Within r2SCAN, monoclinic Ge2BiSb3Te8 (space group Cm, no. 8) is found to have an a of 27.14 angstrom, a lattice constant b of 4.302 angstrom, a length of lattice vector c of 7.493 angstrom, a mass density of 6.632 g/cm^3, a mean nearest-neighbour distance of 2.913 angstrom and a lattice angle β of the conventional cell of 94.93 deg.